First-principles data

## La2TiO5 (Pnma)
DFT (r2SCAN) results
rms displacement along one axis at 298 K (La): 0.072 Å
rms displacement along one axis at 298 K (Ti): 0.077 Å
rms displacement along one axis at 298 K (O): 0.093 Å

## WSi2O6 (C2/c)
r2SCAN+U results
remark: without LO-TO splitting
highest zone-center phonon: 1126 cm-1

## Ca3ZnO4 (Pmn21), holes
r2SCAN + SOC results
Seebeck coefficient at 600 K (doping 1e+18 per cm³): 787 μV/K
Seebeck coefficient at 600 K (doping 1e+19 per cm³): 589 μV/K
Seebeck coefficient at 600 K (doping 1e+20 per cm³): 390 μV/K
Seebeck coefficient at 600 K (doping 1e+21 per cm³): 186 μV/K

## Al$_2$ScF$_9$ (P-3m1)
DFT (r2SCAN) results
remark: has imaginary modes
most imaginary phonon frequency: -49 cm-1
highest phonon frequency: 770 cm-1
highest longitudinal phonon frequency at gamma: 770 cm-1

## CaGa2Se2S2 (Cccm), electrons
r2SCAN + SOC results
highest power factor over relaxation time (with a coefficient of at least 100 microvolt per K, 300 K): 5.8 ×10¹⁰ W/(m K² s)

## AlMg$_{30}$CuO$_{32}$ (P4/mmm), temp. 600 K
DFT (r2SCAN) results
lattice thermal conductivity within one 100 nm grain (a): 7.4 W/(m K)
lattice thermal conductivity within one 100 nm grain (b): 7.4 W/(m K)
lattice thermal conductivity within one 100 nm grain (c): 7.0 W/(m K)

## YBi2O4Br (P4/mmm)
DFT (r2SCAN) results
highest polar longitudinal frequency: 542 cm-1

## Cd$_3$Se$_2$S (Cc)
r2SCAN + SOC results
undoped Seebeck coefficient with scattering by density of states (600 K): -938 μV/K
undoped Seebeck coefficient with scattering by density of states (900 K): -617 μV/K

## LaAs$_2$P$_3$ (P2$_1$/m)
r2SCAN + SOC results
remark: The undoped crystal's own electrons and holes change the coefficient by 10 μV/K or more up to 10²⁰ per cm³ at 300 K, up to 10²⁰ at 600 K and up to 10²⁰ at 900 K, and the second set's often at heavier doping and lower temperature too. Those values, of which some even have their sign reversed, hang on the overlap, and on giving electrons and holes the same relaxation time. r2SCAN can close a real gap. HSE06 gives these bands a gap of 0.09 eV
undoped conductivity over relaxation time (300 K): 4.8 ×10¹⁸ per Ω m s
undoped conductivity over relaxation time (600 K): 8.7 ×10¹⁸ per Ω m s
undoped conductivity over relaxation time (900 K): 13 ×10¹⁸ per Ω m s

## SnPdSe$_3$ (C2/m)
r2SCAN+rVV10 results
formation energy: -0.37 eV/atom

## ZnMg$_2$O$_3$ (Cmc2$_1$), temp. 300 K
DFT (r2SCAN) results
frequency below which heat is carried in 100 nm grains (50%): 120 cm-1
frequency below which heat is carried in 100 nm grains (90%): 281 cm-1

## Hf (P6$_3$/mmc)
DFT (r2SCAN) results
mean on site force constant (Hf): 99 N/m

## ZrSiTe (P4/nmm)
r2SCAN + SOC results
remark: The undoped crystal's own electrons and holes change the coefficient by 10 μV/K or more up to 10²¹ per cm³ at 300 K, up to 10²¹ at 600 K and up to 10²¹ at 900 K, and the second set's often at heavier doping and lower temperature too. Those values, of which some even have their sign reversed, hang on the overlap, and on giving electrons and holes the same relaxation time. r2SCAN can close a real gap. HSE06 gives these bands no gap
undoped conductivity over relaxation time (a, 300 K): 320 ×10¹⁸ per Ω m s
undoped conductivity over relaxation time (a, 600 K): 320 ×10¹⁸ per Ω m s
undoped conductivity over relaxation time (a, 900 K): 310 ×10¹⁸ per Ω m s
undoped conductivity over relaxation time (c, 300 K): 34 ×10¹⁸ per Ω m s
undoped conductivity over relaxation time (c, 600 K): 35 ×10¹⁸ per Ω m s
undoped conductivity over relaxation time (c, 900 K): 36 ×10¹⁸ per Ω m s

## Al$_2$GeSe (I-42d), CB electrons
r2SCAN + SOC results
Seebeck coefficient at 900 K (doping 1e+18 per cm³): -613 μV/K
Seebeck coefficient at 900 K (doping 1e+19 per cm³): -416 μV/K
Seebeck coefficient at 900 K (doping 1e+20 per cm³): -229 μV/K
Seebeck coefficient at 900 K (doping 1e+21 per cm³): -94 μV/K

## MgCo2(PO4)2 (P21/c)
r2SCAN+U results
isochoric specific heat at 298 K: 0.650 J/(g K)

## BaSr2CaSe4 (P2/m)
r2SCAN+rVV10 results
nearest neighbours (Sr–Se): 3.07 Å
nearest neighbours (Ca–Se): 3.08 Å
nearest neighbours (Ba–Se): 3.19 Å